LDA gives HfO2:Gd,Ta (6.25 and 6.25 cat%, respectively) in the monoclinic P21/c phase (stress-free, one quasi-random Hf28Gd2Ta2O64 cell) (remark: not checked against measurements) an average high-frequency dielectric constant ε_∞ of 5.04.
LDA gives yttrium–titanium co-doped tetragonal HfO2 (P42/nmc), on 6.25% and 3.12% of cation sites respectively, with 1.56% of O sites vacant as compensation (stress-free, one quasi-random Hf29Y2TiO63 cell) (remark: not checked against measurements) an average high-frequency dielectric constant ε_∞ of 5.19.
r2SCAN+rVV10 predicts that tetragonal (P42/nmc) ZrO2 co-doped with 6.25 at.% Ca and 6.25 at.% W (cation basis) (stress-free, one quasi-random Zr28Ca2W2O64 cell) (remark: not checked against measurements) has an average high-frequency dielectric constant ε_∞ of 5.06.
r2SCAN+rVV10 gives tetragonal (P42/nmc) HfO2 with Sr on 6.25% of the cation sites and compensating vacancies on 3.12% of the O sites (clamped to the polar phase's (111) plane at 0% biaxial strain, in its own lowest orientation, one quasi-random Hf30Sr2O62 cell) (remark: not checked against measurements; the tetragonal cell is distorted, and is tetragonal only on average) an average high-frequency dielectric constant ε_∞ of 4.63.
LDA gives Be-doped monoclinic ZrO2 (P21/c) with Be on 9.38% of cation sites and charge-compensating vacancies on 4.69% of O sites (stress-free, one quasi-random Zr29Be3O61 cell) (remark: not checked against measurements) an average high-frequency dielectric constant ε_∞ of 4.99.
PBEsol predicts that tetragonal (P42/nmc) Hf0.5Zr0.5O2 with Ca on 3.12% of the cation sites and compensating vacancies on 1.56% of the O sites (clamped to the polar phase's (111) plane at -2% biaxial strain, in its own lowest orientation, one quasi-random Zr16Hf15CaO63 cell) (remark: not checked against measurements; the tetragonal cell is distorted, and is tetragonal only on average) has an average high-frequency dielectric constant ε_∞ of 5.29.
PBEsol predicts that monoclinic P21/c-phase HfO2 containing Si on 6.25% of the cation sites, with the dopants filling one cation plane and then the adjacent one, normal to the polar phase's c axis (stress-free, Hf30Si2O64 cell) (remark: not checked against measurements) has an average high-frequency dielectric constant ε_∞ of 4.88.
HSE06 predicts that P42/nmc tetragonal Hf0.5Zr0.5O2 containing 18.8% cerium on the metal sites (stress-free, one quasi-random Hf13Zr13Ce6O64 cell) (remark: not checked against measurements; the tetragonal cell is distorted, and is tetragonal only on average) has an average high-frequency dielectric constant ε_∞ of 4.79.
r2SCAN+rVV10 predicts that polar orthorhombic (space group No. 29) Hf0.5Zr0.5O2 co-substituted with La (3.12% of cation sites) and Sc (3.12% of cation sites) plus compensating O-site vacancies (1.56% of O sites) (stress-free, one quasi-random Hf15Zr15LaScO63 cell) (remark: not checked against measurements) has an average high-frequency dielectric constant ε_∞ of 4.87.
r2SCAN gives polar orthorhombic (Pca21) HfO2 with Gd on 3.12% of the cation sites and Ta on 3.12% of the cation sites (stress-free, one quasi-random Hf30GdTaO64 cell) (remark: not checked against measurements) an average high-frequency dielectric constant ε_∞ of 4.73.
HSE06 predicts that polar orthorhombic (space group No. 29) HfO2 co-substituted with La (3.12% of cation sites) and Sc (3.12% of cation sites) plus compensating O-site vacancies (1.56% of O sites) (stress-free, one quasi-random Hf30LaScO63 cell) (remark: not checked against measurements) has an average high-frequency dielectric constant ε_∞ of 4.40.
PBEsol gives P42/nmc tetragonal ZrO2 containing 12.5% germanium on the metal sites (stress-free, one quasi-random Zr28Ge4O64 cell) (remark: not checked against measurements; the tetragonal cell is distorted, and is tetragonal only on average) an average high-frequency dielectric constant ε_∞ of 5.43.
PBEsol predicts that tetragonal (P42/nmc) ZrO2 co-doped with 6.25 at.% La and 6.25 at.% Nb (cation basis) (clamped to the polar phase's (001) plane at -2% biaxial strain, in its own lowest orientation, one quasi-random Zr28La2Nb2O64 cell) (remark: not checked against measurements) has an average high-frequency dielectric constant ε_∞ of 5.62.
HSE06 predicts that polar orthorhombic (space group No. 29) HfO2 co-substituted with Gd (12.5% of cation sites) and Ti (6.25% of cation sites) plus compensating O-site vacancies (3.12% of O sites) (stress-free, one quasi-random Hf26Gd4Ti2O62 cell) (remark: not checked against measurements; the polar phase is strongly distorted) has an average high-frequency dielectric constant ε_∞ of 4.40.
r2SCAN gives polar orthorhombic (Pca21) Hf0.5Zr0.5O2 with N on 3.12% of the anion sites and compensating vacancies on 1.56% of the O sites (stress-free, one quasi-random Hf16Zr16O61N2 cell) (remark: not checked against measurements) an average high-frequency dielectric constant ε_∞ of 4.95.
r2SCAN gives monoclinic (P21/c) Hf0.5Zr0.5O2 with Mo on 12.5% of the cation sites and compensating vacancies on 6.25% of the cation sites (stress-free, one quasi-random Zr14Hf12Mo4O64 cell) (remark: not checked against measurements) an average high-frequency dielectric constant ε_∞ of 4.91.
r2SCAN+rVV10 gives polar orthorhombic (space group No. 29) ZrO2 co-substituted with Al (6.25% of cation sites) and Ge (3.12% of cation sites) plus compensating O-site vacancies (1.56% of O sites) (stress-free, one quasi-random Zr29Al2GeO63 cell) (remark: not checked against measurements; the polar phase is strongly distorted) an average high-frequency dielectric constant ε_∞ of 4.91.
PBEsol predicts that polar orthorhombic (space group No. 29) Hf0.5Zr0.5O2 co-substituted with Al (12.5% of cation sites) and Ge (6.25% of cation sites) plus compensating O-site vacancies (3.12% of O sites) (stress-free, one quasi-random Hf13Zr13Al4Ge2O62 cell) (remark: not checked against measurements; the polar phase is strongly distorted) has an average high-frequency dielectric constant ε_∞ of 5.00.
LDA gives t-HfO2:Ba (P42/nmc) with 3.12% Ba on the cation sublattice and 1.56% charge-compensating V_O on the O sublattice (clamped to the polar phase's (111) plane at +3% biaxial strain, in its own lowest orientation, one quasi-random Hf31BaO63 cell) (remark: not checked against measurements; the tetragonal cell is distorted, and is tetragonal only on average) an average high-frequency dielectric constant ε_∞ of 5.07.
r2SCAN gives ZrO2:Zn,Mo (3.12 and 3.12 cat%, respectively) in the monoclinic P21/c phase (stress-free, one quasi-random Zr30ZnMoO64 cell) (remark: not checked against measurements) an average high-frequency dielectric constant ε_∞ of 4.96.
LDA gives tetragonal (P42/nmc) ZrO2 with Si on 18.8% of the cation sites (stress-free, one quasi-random Zr26Si6O64 cell) (remark: not checked against measurements; the tetragonal cell is distorted, and is tetragonal only on average) an average high-frequency dielectric constant ε_∞ of 5.17.
r2SCAN+rVV10 predicts that tetragonal (P42/nmc) HfO2 co-doped with 6.25 at.% La and 6.25 at.% Nb (cation basis) (stress-free, one quasi-random Hf28La2Nb2O64 cell) (remark: not checked against measurements; the tetragonal cell is distorted, and is tetragonal only on average) has an average high-frequency dielectric constant ε_∞ of 4.82.
HSE06 gives monoclinic (P21/c) Hf0.5Zr0.5O2 with Ho on 6.25% of the cation sites and compensating vacancies on 1.56% of the O sites (stress-free, one quasi-random Hf15Zr15Ho2O63 cell) (remark: not checked against measurements) an average high-frequency dielectric constant ε_∞ of 4.32.
r2SCAN gives polar orthorhombic (Pca21) ZrO2 with Be on 6.25% of the cation sites and compensating vacancies on 3.12% of the O sites (stress-free, one quasi-random Zr30Be2O62 cell) (remark: not checked against measurements) an average high-frequency dielectric constant ε_∞ of 4.84.